DFT results

Compound & Symmetry & Method & Result \\
\hline
RaLuSi₄N₇ & P6₃mc & r2SCAN + SOC & spin-splitting energy ΔE (VB) 0.00 meV; spin-orbit-induced spin splitting in the conduction band 0.00 meV \\
BiScIn2S6 & P21/m & r2SCAN + SOC & spin-splitting energy ΔE (VB) 0.00 meV; coefficient α of the SOC-induced valence-band spin splitting 0.00 eV Å; spin-orbit-induced spin splitting in the conduction band 0.00 meV; conduction-band spin-splitting coefficient α 0.00 eV Å \\
CaSnI4 & P2/m & r2SCAN + SOC & spin-splitting energy ΔE (VB) 0.00 meV; coefficient α of the SOC-induced valence-band spin splitting 0.00 eV Å; spin-orbit-induced spin splitting in the conduction band 0.00 meV; conduction-band spin-splitting coefficient α 0.00 eV Å \\
Na4TlIn3O8 & R-3m & r2SCAN + SOC & spin-splitting energy ΔE (VB) 0.00 meV; coefficient α of the SOC-induced valence-band spin splitting 0.00 eV Å; spin-orbit-induced spin splitting in the conduction band 0.00 meV; conduction-band spin-splitting coefficient α 0.00 eV Å \\
LaMg₂NbN₄ & Pmn2₁ & r2SCAN + SOC & spin-splitting energy ΔE (VB) 5 meV; coefficient α of the SOC-induced valence-band spin splitting 0.15 eV Å; spin-orbit-induced spin splitting in the conduction band 0.00 meV \\
K3BS3 & P21/c & r2SCAN + SOC & spin-splitting energy ΔE (VB) 0.00 meV; coefficient α of the SOC-induced valence-band spin splitting 0.00 eV Å; spin-orbit-induced spin splitting in the conduction band 0.00 meV; conduction-band spin-splitting coefficient α 0.00 eV Å \\
C₁₃H₁₄FIN₂ & P-1 & r2SCAN + SOC & spin-splitting energy ΔE (VB) 0.00 meV; coefficient α of the SOC-induced valence-band spin splitting 0.00 eV Å; spin-orbit-induced spin splitting in the conduction band 0.00 meV; conduction-band spin-splitting coefficient α 0.00 eV Å \\
Bi₂CrO₆ & Aea2 & r2SCAN + SOC & spin-splitting energy ΔE (VB) 0.00 meV; coefficient α of the SOC-induced valence-band spin splitting 0.07 eV Å; spin-orbit-induced spin splitting in the conduction band 9 meV \\
Cd₃PI₂Br & Pm & r2SCAN + SOC & spin-splitting energy ΔE (VB) 0.00 meV; coefficient α of the SOC-induced valence-band spin splitting 0.09 eV Å; spin-orbit-induced spin splitting in the conduction band 0.00 meV; conduction-band spin-splitting coefficient α 0.25 eV Å \\
Os₃Al₂Si₃ & P-1 & r2SCAN + SOC & spin-splitting energy ΔE (VB) 0.00 meV; coefficient α of the SOC-induced valence-band spin splitting 0.00 eV Å; spin-orbit-induced spin splitting in the conduction band 0.00 meV; conduction-band spin-splitting coefficient α 0.00 eV Å \\
CaSc₂O₄ & Pnma & r2SCAN + SOC & spin-splitting energy ΔE (VB) 0.00 meV; coefficient α of the SOC-induced valence-band spin splitting 0.00 eV Å; spin-orbit-induced spin splitting in the conduction band 0.00 meV; conduction-band spin-splitting coefficient α 0.00 eV Å \\
C₆H₈NNaO₅ & Ima2 & r2SCAN + SOC & spin-splitting energy ΔE (VB) 0.00 meV; spin-orbit-induced spin splitting in the conduction band 0.00 meV \\
KBrCl & C2/m & r2SCAN + SOC & spin-splitting energy ΔE (VB) 0.00 meV; coefficient α of the SOC-induced valence-band spin splitting 0.00 eV Å; spin-orbit-induced spin splitting in the conduction band 0.00 meV; conduction-band spin-splitting coefficient α 0.00 eV Å \\
BaMgZn2Br8 & P-3 & r2SCAN + SOC & spin-splitting energy ΔE (VB) 0.00 meV; coefficient α of the SOC-induced valence-band spin splitting 0.00 eV Å; spin-orbit-induced spin splitting in the conduction band 0.00 meV; conduction-band spin-splitting coefficient α 0.00 eV Å \\
RhAsS & P2₁3 & r2SCAN + SOC & spin-splitting energy ΔE (VB) 57 meV; spin-orbit-induced spin splitting in the conduction band 22 meV \\
Nb₃SBrCl₆ & P3m1 & r2SCAN + SOC & spin-splitting energy ΔE (VB) 0.00 meV; spin-orbit-induced spin splitting in the conduction band 0.00 meV \\